With r²SCAN+rVV10, we obtain for LaNbS4 [P21/c] a density of 4.19 g/cm³, an energy above competing phases of 73 meV/atom and a cohesive energy of 5.52 eV/atom.
With r2SCAN, we obtain for La2Zn2BN3 [Imm2] a net magnetic moment of 0.00 μB per atom.
With r2SCAN, we obtain for Cu4ZnO3 [P1] a formation energy of -0.73 eV per atom.
Calculations on the (001) PbZrS3 surface [Pnma] with r2SCAN yield a surface energy of 0.14 J/m².
With r2SCAN, we obtain for sodium metaniobate [Fd-3m] a formation energy of -2.62 eV per atom. Experimentally, NaNbO3 (rhombic, Pbcm) has a formation enthalpy of -1325 kJ/mol (298 K).
With HSE06, we obtain for V6WO12 [R-3] a theoretical least direct gap of 2.05 eV.
Calculations on Mg14ZnFeO16 [Pmmm] with r²SCAN+U yield a density of 3.96 g/cm³ and an energy above competing phases of 10 meV/atom.
With r2SCAN, we obtain for Mg2Zn2SiN4 [Pbca] (nonmagnetic calculation) a formation energy of -0.74 eV per atom.
Calculations on PBrCl4 [P4/nmm] with r²SCAN+rVV10 yield a density of 2.53 g/cm³, an energy above competing phases of 11 meV/atom and a cohesive energy of 2.44 eV/atom.
With HSE06, we obtain for MgZnSe2 [Pmn21] a theoretical band gap of 2.98 eV.
With r²SCAN+rVV10, we obtain for MgSb5 [P3m1] a volume of 29.7 Å³ per atom.
With r2SCAN, we obtain for Cu5GaO4 [P-1] a volume of 11.0 Å³ per atom.
With HSE06, we obtain for monocalcium silicate [P21/m] a theoretical band gap of 6.59 eV.
With r2SCAN, we obtain for PtHfIrO6 [Pmn21] a volume of 11.6 Å³ per atom.
With r²SCAN+rVV10, we obtain for SnSF2 [P-1] a formation energy of -1.87 eV per atom.
Calculations on Ba2Sn2Te [I4/mmm] with the RPA on formation and cohesion (on r²SCAN's orbitals) (remark: from white Sn) yield a formation energy by the RPA of -1.13 eV per atom.
With r2SCAN, we obtain for AlTi3O6 [P21/c] a net magnetic moment of 0.00 μB per atom.
Calculations on Pt2TeSe4 [P-1] (no spin) with r²SCAN+rVV10 yield a formation energy of -0.35 eV per atom.
With PBEsol+DMFT at 600 K with a fixed double counting, paramagnetic, we obtain for Fe4CoNiPd2Al8 [P4/mmm] a mass enhancement by DMFT of 2.16, an electronic heat capacity coefficient γ by DMFT, per formula unit of 49.7 mJ/(mol K²), a largest instantaneous local moment along one axis by DMFT of 1.88 μB and a paramagnet's largest lasting local moment along one axis by DMFT of 0.95 μB.
With r2SCAN, we obtain for Nb2Fe3Al [P63/mmc] a volume of 13.9 Å³ per atom.
With r2SCAN, we obtain for Ta13Ir12Cu2 [I4/mmm] a volume of 15.6 Å³ per atom.
With r2SCAN, we obtain for Sr4ON2 [Fd-3m] a density of 4.18 g/cm³, an energy above competing phases of 58 meV/atom and a cohesive energy of 4.08 eV/atom.
Calculations on Mo2Te3 [C2/c] with r²SCAN+rVV10 yield a formation energy of -0.25 eV per atom.
With r2SCAN, we obtain for the (31-3) surface of Zr12Nb3Ni15In10Bi5 [C2] (no spin) a surface energy of 1.68 J/m².
With r²SCAN+DMFT at 600 K with a fixed double counting, we obtain for Fe7CoRh6 [R-3] a magnetic ions' share of the states at the poorer edge of the gap by DMFT, taken as 0 if there is no gap or a wide band sets it of 0.00 % and a mean lasting moment of the Fe atoms by DMFT of 2.65 μB.
Calculations on Bi3SbTe6 [C2/m] with HSE06+D3 yield a net magnetic moment of 0.00 μB per atom.
With r²SCAN+rVV10, we obtain for the (100) surface of KSb [P21/c] a surface energy of 0.21 J/m².
Calculations on bismuthyl fluoride [I41md] with r2SCAN yield a density of 6.67 g/cm³ and a cohesive energy of 3.72 eV/atom. When BiOF (E0_1 type, P4/nmm) is measured, the density is 9.1 g/cm³.
With r²SCAN+U, we obtain for Y2MgSiO6 [P21/c] a volume of 10.3 Å³ per atom.
Calculations on CuFeInO4 [P21/m] with r²SCAN+U yield a largest atomic moment of 3.78 μB, a magnetisation of 0.00 T and a lead of parallel spins over the best other order of -73.8 meV per magnetic atom.
With r2SCAN, we obtain for Ni2CuSi2 [P21/m] a formation energy of -0.30 eV per atom.
Calculations on LiSrLa5Mo2Tc3O18 [P1] with HSE06 yield a largest atomic moment of 1.64 μB, a magnetisation of 0.09 T and a lead of parallel spins over the best other order of -193 meV per magnetic atom.